With transition-state theory on rev-vdW-DF2//r2SCAN+rVV10, we obtain for the reaction O-W(NtBu)2(NMe2)* + O3 → O-W(NtBu)2(NMeCH2-OOOH)* (oxidant's insertion; following O-H* + W(NtBu)2(NMe2)2 → O-W(NtBu)2(NMe2)* + HNMe2; the grafted W is bonded to one O of the surface) on α-cristobalite SiO2(101) with 4.9 single Si-OH groups per nm² (1.63 nm² surface cell) (remark: not checked against measurements; a higher saddle may lie on the way; a lower path may exist; an electron probably moves on adsorption; one determinant describes ozone poorly; the surface has already gained unpaired spins) a log10(k/s⁻¹) from the adsorbed state at 100 °C of 10.0, a log10(k/s⁻¹) from the adsorbed state at 200 °C of 10.8, a log10(k/s⁻¹) from the adsorbed state at 300 °C of 11.3 and a log10(k/s⁻¹) from the adsorbed state at 400 °C of 11.6.
With transition-state theory on HSE06-D3(BJ)//r2SCAN+rVV10, we obtain for the reaction AlCH3(g) + NH2* → NH(AlH(CH3))* (insertion in a surface bond) at a surface Al atom on AlN(0001) with H background coverage around the reaction site (three out of four top-layer atoms carry H, as does an Al next to the site, 1.00 nm² simulation cell) (remark: not checked against measurements; a lower path may exist; the path was followed in a higher electronic state; the surface has already gained unpaired spins; the surface rearranged as it relaxed) a log10(k/s⁻¹) from the adsorbed state at 1100 °C of 10.6, a log10(k/s⁻¹) from the adsorbed state at 1350 °C of 11.0 and a log10(k/s⁻¹) from the adsorbed state at 1600 °C of 11.3.
With transition-state theory on r2SCAN+rVV10, we obtain for the reaction Et* + H* → C2H6 (ligand's removal by adsorbed hydrogen; following C2H6 → Et* + H*) on clean tantalum (110) surface (1.23 nm² surface cell) (remark: not checked against measurements) a log10[k(100 °C)/s⁻¹] of -11.8, a log10[k(200 °C)/s⁻¹] of -6.4, a log10[k(300 °C)/s⁻¹] of -2.8 and a log10[k(400 °C)/s⁻¹] of -0.4.
Calculations on the reaction CH3* + H* → CH4(g) (recombinative desorption) at two bonded surface atoms (Ga-CH3 and N-H) on GaN(10-10), clean except for one Mg in the nearest like top site not bonded to the site (1.32 nm² surface cell) with transition-state theory on HSE06-D3(BJ)//r2SCAN+rVV10 (remark: r2SCAN+rVV10 missed its lab check on barriers) yield a log10[k(700 °C)/s⁻¹] of 1.8, a log10[k(900 °C)/s⁻¹] of 3.7 and a log10[k(1100 °C)/s⁻¹] of 5.1.
With transition-state theory on HSE06-D3(BJ)//r2SCAN+rVV10, we obtain for the reaction Si2Cl6(g) → Si2Cl5* + Cl* (dissociative adsorption; Si2Cl5 goes to the Si rest atom and Cl to the Si adatom) at an adatom and the nearest rest atom (bare Si and bare Si) on clean Si(111)-2×2 with adatoms (1.54 nm² cell) (remark: r2SCAN+rVV10 missed its lab check on barriers) a log10(k/s⁻¹) from the adsorbed state at 800 °C of 11.4 and a log10(k/s⁻¹) from the adsorbed state at 1000 °C of 11.4.
With transition-state theory on HSE06-D3(BJ)//r2SCAN+rVV10, we obtain for the ligand transfer F* + AlCl(CH3)2 → CH3* + AlFCl(CH3), which hands CH3 to a top La atom (originally bonded to 9 F; already with 2 CH3 in place of as many F) on LaF3(0001) (1.33 nm² surface cell) (remark: r2SCAN+rVV10 missed its lab check on barriers; a higher saddle may lie on the way; the products lie above the transition state) a log10(k/s⁻¹) from the adsorbed state at 150 °C of -12.8, a log10(k/s⁻¹) from the adsorbed state at 250 °C of -8.0 and a log10(k/s⁻¹) from the adsorbed state at 350 °C of -4.7.
With transition-state theory on ωB97M-V//r2SCAN+rVV10, we obtain for the reaction Cl* + H* → HCl(g) (recombinative desorption) at two bonded surface atoms (C-Cl and C-H) on otherwise H-covered diamond(110) (1.07 nm² cell) (remark: r2SCAN+rVV10 missed its lab check on barriers; a higher saddle may lie on the way; the products lie above the transition state; the saddle may be that of another motion) a log10[k(700 °C)/s⁻¹] of 3.9, a log10[k(900 °C)/s⁻¹] of 6.2 and a log10[k(1100 °C)/s⁻¹] of 7.7.
With transition-state theory on rev-vdW-DF2//r2SCAN+rVV10, we obtain for the reaction O-Ga(NMe2)2* + H2O → O-Ga(NMe2)(OH)* + HNMe2 (co-reactant's ligand exchange; following O-H* + Ga(NMe2)3 → O-Ga(NMe2)2* + HNMe2; the grafted Ga is bonded to one O and one OH of the surface) on hydroxylated rutile SnO2(110), with 4.7 terminal OH and 4.7 bridging OH per nm² (1.29 nm² cell) (remark: r2SCAN+rVV10 missed its lab check on barriers; a barrierless path may exist; a structure isn't fully relaxed; charge probably enters the slab's conduction band, so it's sensitive to the k-mesh and method; sensitive to the slab's thickness; the products lie above the transition state; the reference surface relaxed to a lower form; the starting surface has a lower form; the surface rearranged as it relaxed) a log10(k/s⁻¹) from the adsorbed state at 100 °C of 9.1, a log10(k/s⁻¹) from the adsorbed state at 200 °C of 9.8 and a log10(k/s⁻¹) from the adsorbed state at 300 °C of 10.3.